Calculated properties

diamond cubic Si [Fd-3m], Se on Si's site next to Te on Si's site, charge +1, spin 1/2, about C3v symmetry, nucleus: Si with 4 Si at 2.35 to 2.36 Å, 3.68 Å from the atom with the most spin, mean of 6 alike by r²SCAN on HSE06 geometries (remark: probably depends on the cell's size; sensitive to the k-mesh; the isotropic part lacks core polarization) => ²⁹Si Fermi contact term -14.4 MHz, silicon-29 dipolar hyperfine coupling constant (A∥ − A_iso)/2 -0.71 MHz
4H-SiC [P63mc], defect pair of a gallium-for-silicon substitution and a carbon vacancy defect (Ga_Si–v_C), 4H polytype, charge 0, spin 1/2, on the hexagonal site of Si and the quasi-cubic site of C, about Cs symmetry, nucleus: Si with 4 C at 1.88 to 1.89 Å, 3.03 Å from the atom with the most spin, mean of 2 alike by HSE06 (remark: the isotropic part lacks core polarization) => ²⁹Si Fermi contact term -23.7 MHz, silicon-29 dipolar hyperfine coupling constant (A∥ − A_iso)/2 -2.83 MHz